LDA gives the (001) face of orthorhombic CdInBr₃ (Pnma) (15.1 Å thin film) an ionization energy of 5.78 eV.

LDA predicts that the (100) surface of Cd2Zn3S2Se3 (Imm2) (4.0 Å film) (remark: doubtful: it includes the strain energy of another functional's geometry) has a surface energy of 0.42 J/m2.